{"formula": "tetragonal Fe2 Ni1", "sg": "I4/mmm", "xc": "r2SCAN with spin-orbit coupling in second variation", "r2SCAN orbital moment on the atom with the largest magnetic moment [Bohr magnetons]": 0.044}
{"formula": "cubic Al1 Fe2 Ge1", "sg": "Fm3̄m", "xc": "r2SCAN with spin-orbit coupling in second variation", "r2SCAN orbital moment on the atom with the largest magnetic moment [Bohr magnetons]": 0.036}
{"formula": "TaFeC", "sg": "P4/mmm", "xc": "r2SCAN with spin-orbit coupling in second variation", "r2SCAN orbital moment on the atom with the largest magnetic moment [Bohr magnetons]": 0.143}
{"formula": "orthorhombic As1 Bi1 Mn2", "sg": "Pnma", "xc": "r2SCAN with spin-orbit coupling in second variation", "r2SCAN orbital moment on the atom with the largest magnetic moment [Bohr magnetons]": 0.035}
{"formula": "orthorhombic Al1 Mn1 Th1", "sg": "Imma", "xc": "r2SCAN with spin-orbit coupling in second variation", "r2SCAN orbital moment on the atom with the largest magnetic moment [Bohr magnetons]": -0.029}
{"formula": "tetragonal Fe4 Os1", "sg": "I4/mmm", "xc": "r2SCAN with spin-orbit coupling in second variation", "r2SCAN orbital moment on the atom with the largest magnetic moment [Bohr magnetons]": 0.090}
{"formula": "orthorhombic Co1 Fe2 P2 W1", "sg": "Pmn2₁", "xc": "r2SCAN with spin-orbit coupling in second variation", "r2SCAN orbital moment on the atom with the largest magnetic moment [Bohr magnetons]": 0.075}
{"formula": "tetragonal CoTe (cobalt(II) telluride)", "sg": "P4/nmm", "xc": "r2SCAN with spin-orbit coupling in second variation", "r2SCAN orbital moment on the atom with the largest magnetic moment [Bohr magnetons]": 0.100}
{"formula": "orthorhombic Fe3 Pd5", "sg": "Cmmm", "xc": "r2SCAN with spin-orbit coupling in second variation", "r2SCAN orbital moment on the atom with the largest magnetic moment [Bohr magnetons]": 0.055}
{"formula": "orthorhombic Al3 Fe1 Hf2", "sg": "Pmna", "xc": "r2SCAN with spin-orbit coupling in second variation", "r2SCAN orbital moment on the atom with the largest magnetic moment [Bohr magnetons]": 0.074}
{"formula": "orthorhombic B4 Fe2 Ta1", "sg": "Immm", "xc": "r2SCAN with spin-orbit coupling in second variation", "r2SCAN orbital moment on the atom with the largest magnetic moment [Bohr magnetons]": 0.070}
{"formula": "eta-manganese(II) nitride", "xc": "r2SCAN with spin-orbit coupling in second variation", "r2SCAN orbital moment on the atom with the largest magnetic moment [Bohr magnetons]": -0.004}